Computed values

CdSc2O4 (Cmcm) by r2SCAN => electronic dielectric permittivity εel (r2SCAN meta-GGA) 4.65
Mg2PdCuSnSb (R3m) by r2SCAN+rVV10 => formation energy -0.42 eV atom⁻¹
Cu4Mn13Al11Te32(001) (No. 81) by r2SCAN+rVV10 => surface energy γ 0.61 J/m^2
BaSn7S8 (R3), (01-12) surface by r2SCAN+rVV10 (remark: perhaps lowered by a distortion) => surface energy γ 0.45 J/m^2